Computed values

r2SCAN run on monoclinic HfO2 (P2_1/c, No. 14), vacancy–Zr defect pair (VO–ZrHf), O sublattice position coordinated by 3 Hf atoms, mean separation 2.08 Å, total spin magnetization 0 μB (charge state +2), 1 μB (charge state +1) (remark: such values missed their lab check) finished: photoluminescence linewidth at 0 K for recombination of a conduction-band electron with the defect in charge state +2 = 0.49 eV
HSE06 run on quartz (SiO2) (P3_221, No. 154), Ag dopant on a Si site (AgSi), charge 0, spin 1/2, about C2 symmetry, nucleus: O with 1 Si at 1.61 Å and 1 Ag at 1.89 Å, 2.83 Å from the atom with the most spin, mean of 2 alike (remark: HSE06, which gave the structure, may spread the hole too far) finished: isotropic hyperfine interaction with the oxygen-17 nucleus = -13.0 MHz, A_dip(¹⁷O) (A∥ = A_iso + 2A_dip) = 9.98 MHz, eQV_zz/h at the ¹⁷O nucleus = -8.00 MHz, asymmetry of the EFG tensor = 0.59, spin density integrated over the atom's Voronoi cell = -0.044 electrons, site-projected net spin of s character (PAW sphere) = 0.001 electrons
r2SCAN+rVV10 run on (Hf, C)-codoped zb-AlN (Hf on 4.17% of cation sites, C on 4.17% of anion sites), no applied stress, one SQS realization with cell contents Al46Hf2C2N46 finished: average QTAIM atomic charge of Al = 2.49 e, average QTAIM atomic charge of Hf = 2.18 e, average QTAIM atomic charge of C = -2.67 e, average QTAIM atomic charge of N = -2.47 e
HSE06 on r2SCAN geometries run on amorphous In-Ga-Zn-O (In:Ga:Zn = 2:1:1), O atom (bonded to 2 In and 1 Zn; 3.13 Å from the defect) at an O vacancy holding one H (charge +1; as H on metal; the missing O was bonded to 3 In and 1 Zn; nearest metals Zn at 1.9 Å, In at 2.1 Å, In at 2.5 Å, In at 2.6 Å and Zn at 3.5 Å) (remark: such values missed their lab check; a learned potential made the glass) finished: C_Q(¹⁷O) = 6.81 MHz
r2SCAN run on InGaZnO4 with an amorphous structure, H atom (neighbours Ga at 1.90 Å (which has 4 O), In at 1.97 Å (5 O); nearest O at 2.48 and 2.61 Å) at an O vacancy holding one H (charge +1; as H on metal; the missing O was bonded to 1 In and 2 Ga; nearest metals Ga at 1.9 Å, Ga at 2.1 Å, In at 2.3 Å, Zn at 2.8 Å and Zn at 3.1 Å) (remark: such values missed their lab check, which had only other elements; a learned potential made the glass; includes a lasting rearrangement of the glass) finished: ²H C_Q = 0.045 MHz, asymmetry η_Q of the quadrupole coupling tensor = 0.21
PBEsol + Boltzmann transport with a constant relaxation time run on ε-Cu3Sn (Pmmn, No. 59), relaxed using the r2SCAN functional, a the shortest axis and b the longest (remark: the same calculation in r2SCAN missed its lab check on Hall coefficients for a constant mean free path) finished: low-field ordinary Hall constant at 295 K for a field applied along the a direction (positive if hole-like) = 0.292 ×10⁻¹⁰ m³/C, ordinary R_H (B ∥ b, B → 0, 295 K) = 0.479 ×10⁻¹⁰ m³/C, normal Hall coefficient at 295 K in a weak magnetic field parallel to c (negative for n-type conduction) = 1.12 ×10⁻¹⁰ m³/C, orientationally averaged weak-field ordinary Hall coefficient at 295 K = 0.630 ×10⁻¹⁰ m³/C
PBE0-D3(BJ)/SMD//B3LYP-D4 with no outer waters run on aqueous equilibrium [Cu(H2O)6]²⁺ + C2H4O7P2⁴⁻ ⇌ [Cu(C2H5O7P2)(OH)(H2O)2]²⁻ + 3 H2O, ligand, in any protonation state: 1-hydroxyethane-1,1-diphosphonate (remark: the same calculation in ωB97M-V/SMD missed its lab check; the method's mean absolute error on like measurements is 8.8 log units) finished: log K for binding at 25 °C = 36.5
ωB97M-V/SMD//B3LYP-D4 with no outer waters run on [Si(C4H5O6)(OH)3](aq), tetrahedral, singlet, ligand bound by 1 alcohol O, protonated at alcohol O and carboxyl O ×2; ligand, in any protonation state: L-tartrate finished: net atomic charge of silicon from intrinsic atomic orbitals = 1.95 e, intrinsic atomic orbital charge on the L-tartrate ligand = -0.49 e, average intrinsic atomic orbital (IAO) charge per OH ligand = -0.49 e, highest IAO charge on any H atom = 0.437 e
HSE06 run on O-deficient site (V_O) with added Cl close to the a-HfO2/a-In2O3 interface, distance from interface 1 into the amorphous HfO2: 2.0 Å (remark: one site in one model; a lower structure may be missing; not checked against measurements) finished: dissociation energy for release of a free Cl atom, defect charge q = +2 in both initial and final states = 0.52 eV, binding energy of Cl relative to a free Cl atom (positive if bound), Fermi level at the CBM of amorphous In2O3 = 1.59 eV
HSE06 run on N-for-O substitution in a monoclinic HfO2(010) stack with TiN(001) electrodes on both sides and 7.5 extra O per nm², N = 9.4×10¹³ cm⁻², 1.5 Å from the electrode's outermost plane at interface 1, site with 1 Hf and 1 Ti bonds (remark: one site in one model) finished: defect-induced gain in Bader electrons of the electrode = -0.43, nitrogen Bader charge = -1.47 e
transition-state theory on r2SCAN+rVV10 run on bare Ru(0001), reaction Ti(NMe2)4 → Ti(NMe2)3* + NMe2* (Ti(NMe2)4 = tetrakis(dimethylamido)titanium) at a full inhibitor layer of acetic acid (bound by AcOH → C2H3O2* + ½ H2; 7.6 per nm²), 1.57 nm² cell, gas at 10 Pa (remark: not checked against measurements; from a constrained structure, not a true saddle; the inhibitors move aside, over an unknown barrier; with estimated vibrations) finished: lg(A/s⁻¹) for the forward reaction of the adsorbed reactant, T = 250 °C = 8.1, log10[k(250 °C)/s⁻¹] for the adsorbed precursor state reacting = -52.1
HSE06 run on wurtzite ZnO (P6_3mc, No. 186), F–Cu defect pair (FO–CuZn), charge +1, spin 1/2, about Cs symmetry, nucleus: O with 1 Cu at 1.90 Å and 3 Zn at 1.99 to 2.00 Å, 1.9 Å from the atom with the most spin finished: isotropic hyperfine interaction with the oxygen-17 nucleus = -41.0 MHz, A_dip(¹⁷O) (A∥ = A_iso + 2A_dip) = -17.4 MHz, eQV_zz/h at the ¹⁷O nucleus = -2.28 MHz, asymmetry of the EFG tensor = 0.02, spin density integrated over the atom's Voronoi cell = 0.098 electrons, site-projected net spin of s character (PAW sphere) = 0.005 electrons
PBEsol run on β-Si3N4(0001) with surface densities of 6.0 nm⁻² for NH2 and 6.0 nm⁻² for NH, band of the symmetric N-H stretch of hydrogen-bonded NH2 bonded to Si (one mode per cell) at the reacting site after the step N-H* + MoCl5 → N-MoCl4* + HCl, cell area 1.5 nm² (remark: the product may have lower forms) finished: average interatomic distance in the bonds that stretch = 1.028 Å
CCSD(T)//ωB97X-D3(BJ) run on dissociative ionization of gaseous GeH2(C2H4) by electron impact to give GeH2 + C2H4⁺ + 2 e⁻ (remark: not checked against measurements) finished: thermochemical reaction threshold ΔE(0 K) = 11.17 eV
RPBE run on Σ9 (111)/(-1-15)[1-10] asymmetric tilt grain boundary in fluorite NiSi2 (remark: not checked against measurements; a lower structure may exist) finished: σ_GB (grain boundary energy) = 0.696 J m⁻²
optB88-vdW//rev-vdW-DF2 run on SiHBr3 adsorbate on the silicon-terminated (112) face of tetragonal-phase MoSi2 (remark: the same calculation in rev-vdW-DF2 missed its lab check) finished: ΔE_ads (negative for stable adsorption) = -0.62 eV, formation energy referenced to gas-phase HBr, SiH4 and H2 = -2.98 eV
LC-ωPBE-D3(BJ)/SMD//B3LYP-D4 with no outer waters run on aqueous conversion of [Cu(CH4N2S)(H2O)3]⁺ (distorted tetrahedral, singlet, ligand bound by 1 S) to [Cu(CH4N2S)(H2O)]⁺ (linear, singlet, ligand bound by 1 S), balanced by liquid water; ligand, in any protonation state: thiourea (remark: not checked against measurements) finished: standard Gibbs free energy change at 25 °C = -10.5 kJ/mol
RPBE ΔSCF on r2SCAN+rVV10 geometries run on clean (110) surface of molybdenum, surface Mo atom (bonded to 10 Mo, and to B of the adsorbate; level with the adsorbate-free surface's top heavy atom) beside the adsorbed product of the step BCl3 → BCl2* + Cl*, adsorbate coverage of 0.89 per nm² (remark: its lab check passed, but had no case like this; the product may have lower forms) finished: BE(Mo 3d5/2) relative to the Fermi edge with single-line experimental calibration = 227.53 eV, Mo 3d5/2 chemical shift referenced to the substrate's own Mo 3d5/2 line = -0.37 eV
LAK on r2SCAN geometries run on amorphous In-Ga-Zn-O (In:Ga:Zn = 1:1:2), O atom (bonded to 2 Ga and 1 Zn at 1.84 to 1.95 Å), defect-free quenched configuration #2 (remark: such values missed their lab check; a learned potential made the glass) finished: C_Q(¹⁷O) = 4.52 MHz
RPBE run on TiSi2 (Fddd), C54 structure, axes b < a < c, in uniaxial strain normal to (100), lateral lattice held finished: true tensile stress at 1.2% strain = 3.39 GPa, true tensile stress at 3% strain = 7.84 GPa, true tensile stress at 6% strain = 13.6 GPa, true tensile stress at 9% strain = 17.6 GPa, true tensile stress at 12% strain = 19.6 GPa, true tensile stress at 12.8% strain = 19.5 GPa
r2SCAN+rVV10 run on TiN (100), bare, reaction [C6H13S]* + MoO2Cl2 → Cl* + [C6H13S]MoO2Cl at a full inhibitor layer of hexanethiol (bound by HexSH → C6H13S* + ½ H2; 5.6 per nm²), 1.78 nm² supercell (remark: not checked against measurements; from a constrained structure, not a true saddle; the top may be a constrained point on the way into the layer) finished: E_TS − E(separated reactants) = 1.53 eV
vdW-DF2 run on CF2 adsorbed on bare θ-TaN(0001), ending in Ta, coverage 1.12 per nm², reacted: split into CF (on Ta) and F (on Ta), 1 C-F bond opened (remark: the same calculation in r2SCAN+rVV10 missed its lab check; the surface is metastable, as it has a lower form; other products may be lower) finished: energy of reactive adsorption from the gas phase, negative for exothermic adsorption = -5.81 eV
scalar-relativistic Hartree-Fock run on isolated neutral Cu–Pd atom pair, lowest-lying state found, measured from the free-atom dissociation limit (remark: not checked against measurements) finished: interaction energy at a separation of 2.2 Å = -0.066 eV
rev-vdW-DF2 run on CH2CHC(ads) → CHCHC(ads) + H(ads) on NiSi(010) (Ni/Si termination, b < a < c) (remark: this method missed its lab check) finished: activation energy from the adsorbed reactant = 1.29 eV